HSE06 predicts that ordered Cs0.5Rb0.5I0.25Br0.75 [Cm] has a theoretical energy gap of 4.78 eV.
rev-vdW-DF2 predicts that SiP [P63mc] has an average DOS within approximately ±0.2 eV of the Fermi level of 0.284 states/eV per atom, an average vF of 7.811 10⁵ m/s and a total energy with respect to the R-3m structure of 188.8 meV per atom.
HSE06+D3 gives CdI2-type VI2 a V/N of 33.4 Å3/atom.
vdW-DF predicts that Ba2La2O2S3 [C2/m] has a conduction-band effective mass of 0.83 m_0.
r2SCAN+SOC gives magnesium boride (Mg2B) [P-3m1] a V/N of 15.8 Å3/atom.
As measured, TiSi2 (Cmcm) has a resistivity of 123 μΩ cm (C49). PBEsol gives C49 TiSi2 an electrical resistivity at 300 K of 15.8 uOhm cm.
optB86b-vdW predicts that the Ba-Mn-Sn compound BaMn2Sn2 [I4/mmm] (+2.25% [100]/[001] shear strain) has a net magnetization of 0.00 μB per atom.
rVV10 gives hafnium zirconium tin sulfide (HfZrSnS6) [Cm] a compression modulus of 37 GPa.
r2SCAN gives PbMnF6 [R-3] a hole conductivity effective mass (directional harmonic mean) of 3.240 m_0 and a largest local spin magnetic moment μ_spin of 2.575 Bohr magnetons.
LDA predicts that tetragonal BaO2 [I4/mmm] (+0.75% uniaxial strain along [110]) has a total energy per atom referenced to zero strain of 0.481 meV per atom and a tension-positive uniaxial stress of 1.327 GPa.
PBEsol gives ordered Cs0.5Rb0.5BrF [I4mm] a lowest optical phonon frequency at Γ (imaginary shown as negative) of 38.38 cm⁻¹, an average high-frequency dielectric constant of 2.920, a polarization-averaged long-wavelength refractive index of 1.709 and a birefringence (ne − no) of 0.433.
Experiment gives BeTe (F-43m) a smallest direct gap of 4.1 eV (298 K). HSE06 predicts that wurtzite BeTe [P63mc] has a theoretical smallest direct gap of 3.541 eV.
vdW-DF-C09 gives Ge8SiC [Imm2] ((001)-plane biaxial strain: -1.2%) an average DOS within approximately ±0.2 eV of the Fermi level of 0.097 states/eV per atom, a total energy per atom referenced to zero strain of 2.469 meV per atom and a mean in-plane stress (negative in compression) of -1.595 GPa.
OFR2 gives vanadium zinc aluminum carbide (V4ZnAlC2) [P-6m2] (remark: doubtful: it includes the strain energy of another functional's geometry) an E_f of -0.52 eV atom⁻¹.
OFR2 gives indium gallium phosphide (In2GaP3) [R3] a hole conductivity effective mass (directional harmonic mean) of 0.206 m_0.
PBEsol gives Ta2W5 [R-3m] an electrical resistivity at 300 K of 4.4 uOhm cm.